Computed values

With PET-MAD-S 1.6 (machine-learned potential), we obtain for InGa2P2As (Imm2) a Hill-averaged shear modulus GH of 39.84 GPa, a Young's modulus (Voigt–Reuss–Hill average) of 100.2 GPa, a Poisson's ratio (Hill) of 0.257, a Vickers hardness HV from an empirical formula of 6.016 GPa, a polycrystalline longitudinal sound velocity of 5.069 km/s and a polycrystalline shear wave velocity of 2.897 km/s.

Calculations on a Ni2AlAs(010) slab (Pmc21) (film thickness 17.0 Å) with optB88-vdW yield a WF of 4.77 eV.

Calculations on a Ta2CN(11-20) slab (P3m1) (film thickness 6.5 Å) with DFT-PBEsol yield a mean NN distance of 1.996 Å, a slab thickness between the outermost nuclei of 4.988 Å and a shortest interatomic distance of 1.945 Å.

Calculations on MnBi2Se2Te2 (R-3m) with SevenNet-l3i5+D3(BJ) (machine-learned potential) yield a Hill-averaged shear modulus GH of 17.70 GPa, a Young's modulus (Voigt–Reuss–Hill average) of 46.22 GPa, an elastic constant C11 of 69.07 GPa, an elastic constant C12 of 33.67 GPa, an elastic constant C13 of 28.53 GPa and an elastic constant C33 of 46.68 GPa.

Calculations on Ba-site Sr (SrBa) in BaHfCCl (R3m) (x_Sr = 25%) with DFT-PBE yield a near-Fermi-level density of states (DOS, window half-width ≈ 0.4 eV) of 0.381 states/eV per atom.

Calculations on a slab model of the (110) surface of ScAlN2 (slab thickness ca. 8 Å, Miller indices {100} in the underlying cubic lattice, Ga substitution at the outermost Sc positions) with RPBE yield a computed smallest direct gap of 1.444 eV.

With DFT (LDA), we obtain for Ga-site Al (AlGa) (next to 4 Sb) in In2Ga2AsSb3 (P1) (site fraction 1/8) (remark: doubtful: it includes the strain energy of another functional's geometry) an energy of substitution of -0.05 eV.

With vdW-DF, we obtain for AlBN2 (Amm2) (remark: doubtful: the cell and its end members may not have kept one structure) a mixing energy relative to BN and AlN in the P-6m2 structure of 203.7 meV/atom.

Calculations on a (010) film of Sc2In3AlN6 (about 10 Å thick (on the ordered crystal's own axes), with As for the outermost N) with DFT-PBEsol yield a mean NN distance of 2.186 Å, a height difference Δz between the highest and lowest atoms of 10.90 Å and a first-neighbor distance from a substitutional site to the film's host atoms of 2.607 Å.

Calculations on Ba4S3O (Pm-3m) with DFT-PBE yield a harmonic average of the effective mass of holes over crystal directions of 1.255 m_0.

With PET-OMat-S (machine-learned potential), we obtain for an AuCuSn2(010) slab (Pnnm) (film thickness 7.3 Å) a surface formation energy of 0.57 J m⁻².

With PBE+D3, we obtain for In2PAs (C222) (+1% in-plane biaxial strain, (110)-oriented (pseudocubic {100})) a computed E_gap (HOMO-LUMO) of 0.000 eV.